ordered W0.75Mo0.25 [R-3m, No. 166], (0001) face, t_film = 3.7 Å by DFT-PBEsol → work function 4.12 eV